* gaseous PMe3, name: trimethylphosphine: CCSD(T)//ωB97X-D3(BJ) vertical ionization energy 8.59 eV
* gaseous AuCl(N2), name: chloro(dinitrogen)gold: ωB97M-V//ωB97X-D3(BJ) (remark: not checked against measurements) vertical ionization energy 10.09 eV, adiabatic ionization energy 10.06 eV, vertical electron affinity 0.16 eV, adiabatic electron affinity (the anion is in loosely held pieces) 0.99 eV, anion vertical detachment energy (the anion is in loosely held pieces) 2.27 eV
* gaseous SiH2(C2H4), name: (ethylene)dihydridosilicon: PBE0-D3(BJ)//ωB97X-D3(BJ) (remark: not checked against measurements) vertical ionization energy 9.18 eV, adiabatic ionization energy 8.31 eV
* gaseous Rh(iPr-amd)(CO), name: carbonyl(N,N'-diisopropylacetamidinato)rhodium: PBE0-D3(BJ)//ωB97X-D3(BJ) (remark: not checked against measurements) vertical ionization energy 6.90 eV, adiabatic ionization energy 6.61 eV, vertical electron affinity 0.72 eV, adiabatic electron affinity 1.20 eV, anion vertical detachment energy 1.71 eV
* gaseous AlH2I, name: dihydridoiodoaluminium: PBE0-D3(BJ)//ωB97X-D3(BJ) vertical ionization energy 9.71 eV, adiabatic ionization energy 9.46 eV
* gaseous RhCl(NH2), name: amidochlororhodium: CCSD(T)//ωB97X-D3(BJ) (remark: not checked against measurements; a ground state's spin is unsure; spin-contaminated) vertical ionization energy 8.91 eV, vertical electron affinity 1.92 eV
* gaseous Y(SH)2, name: bis(sulfanyl)yttrium: PBE0-D3(BJ)//ωB97X-D3(BJ) (remark: not checked against measurements) vertical ionization energy 6.39 eV, adiabatic ionization energy 6.16 eV, vertical electron affinity 1.26 eV, adiabatic electron affinity 1.36 eV, anion vertical detachment energy 1.41 eV
* gaseous AuMe(NH3), name: ammine(methyl)gold: ωB97M-V//ωB97X-D3(BJ) (remark: not checked against measurements) vertical ionization energy 8.34 eV, adiabatic ionization energy 8.23 eV
* gaseous SnH2(OH), name: dihydrido(hydroxo)tin: ωB97M-V//ωB97X-D3(BJ) (remark: not checked against measurements) vertical ionization energy 8.39 eV, adiabatic ionization energy 7.45 eV, vertical electron affinity 1.38 eV, adiabatic electron affinity 2.06 eV, anion vertical detachment energy 2.67 eV
* gaseous CuFCl, name: chlorofluorocopper: ωB97M-V//ωB97X-D3(BJ) vertical ionization energy 11.79 eV
* gaseous TiS, name: titanium monosulfide: PBE0-D3(BJ)//ωB97X-D3(BJ) (remark: not checked against measurements) vertical ionization energy 7.17 eV, adiabatic ionization energy 7.16 eV, vertical electron affinity 1.23 eV, adiabatic electron affinity 1.28 eV, anion vertical detachment energy 1.31 eV
* gaseous Sn(SH), name: (sulfanyl)tin: B2GP-PLYP-D3(BJ)//ωB97X-D3(BJ) (remark: not checked against measurements) vertical ionization energy 7.00 eV, adiabatic ionization energy 6.98 eV, vertical electron affinity 0.94 eV, adiabatic electron affinity 1.10 eV, anion vertical detachment energy 1.15 eV
* gaseous BClI, name: chloroiodoboron: ωB97M-V//ωB97X-D3(BJ) (remark: not checked against measurements) vertical ionization energy 8.14 eV, vertical electron affinity 0.92 eV, adiabatic electron affinity 1.76 eV, anion vertical detachment energy 2.60 eV
* gaseous FeF3, name: iron trifluoride: CCSD(T)//ωB97X-D3(BJ) (remark: not checked against measurements; a large triples correction; spin-contaminated) vertical ionization energy 13.65 eV
* gaseous VS2, name: vanadium disulfide: PBE0-D3(BJ)//ωB97X-D3(BJ) (remark: not checked against measurements; the double hybrid and the other functionals disagree) vertical ionization energy 8.83 eV
* gaseous HfCl(OEt), name: chloro(ethoxo)hafnium: PBE0-D3(BJ)//ωB97X-D3(BJ) (remark: not checked against measurements; the spin-orbit correction may lower a closed shell slightly too much) vertical ionization energy 7.13 eV, adiabatic ionization energy 6.54 eV, vertical electron affinity 0.68 eV, adiabatic electron affinity 0.80 eV
* gaseous TaHF4, name: tetrafluorohydridotantalum: PBE0-D3(BJ)//ωB97X-D3(BJ) (remark: not checked against measurements) vertical ionization energy 12.69 eV, adiabatic ionization energy (the cation is rearranged) 10.10 eV, vertical electron affinity 0.40 eV, adiabatic electron affinity 1.10 eV, anion vertical detachment energy 2.18 eV
* gaseous TaCl5(AsH3), name: (arsine)pentachlorotantalum: r²SCAN-D4//ωB97X-D3(BJ) (remark: not checked against measurements) vertical ionization energy 9.86 eV, vertical electron affinity 1.91 eV, adiabatic electron affinity 2.24 eV, anion vertical detachment energy 2.52 eV
* gaseous PhCOOH, name: benzoic acid: CCSD(T)//ωB97X-D3(BJ) vertical ionization energy 9.69 eV, adiabatic ionization energy 9.44 eV, adiabatic electron affinity 0.11 eV
* gaseous AlCl2(SH), name: dichloro(sulfanyl)aluminium: ωB97M-V//ωB97X-D3(BJ) (remark: not checked against measurements) vertical ionization energy 10.61 eV, adiabatic ionization energy 10.08 eV, adiabatic electron affinity 1.03 eV, anion vertical detachment energy 2.18 eV
* gaseous SiEt(OMe)2, name: ethyldimethoxosilicon: CCSD(T)//ωB97X-D3(BJ) (remark: not checked against measurements) vertical ionization energy 7.18 eV, adiabatic ionization energy 5.85 eV, vertical electron affinity 0.44 eV, adiabatic electron affinity 1.21 eV, anion vertical detachment energy 1.94 eV
* gaseous GeCl2(NHMe2), name: dichloro(dimethylamine)germanium: ωB97M-V//ωB97X-D3(BJ) (remark: not checked against measurements) vertical ionization energy 8.99 eV, adiabatic ionization energy 8.37 eV, adiabatic electron affinity (the anion is in loosely held pieces) 0.66 eV, anion vertical detachment energy (the anion is in loosely held pieces) 2.76 eV
* gaseous Nb(SiH3)F4, name: tetrafluoro(silyl)niobium: r²SCAN-D4//ωB97X-D3(BJ) (remark: not checked against measurements) vertical ionization energy 10.03 eV, adiabatic ionization energy (the cation is rearranged) 8.06 eV, vertical electron affinity 1.00 eV, adiabatic electron affinity 1.90 eV, anion vertical detachment energy 2.44 eV
* gaseous InCl(PH3), name: chloro(phosphine)indium: ωB97M-V//ωB97X-D3(BJ) (remark: not checked against measurements) vertical ionization energy 8.90 eV, adiabatic ionization energy 8.30 eV, vertical electron affinity 0.24 eV, adiabatic electron affinity 0.37 eV, anion vertical detachment energy 0.46 eV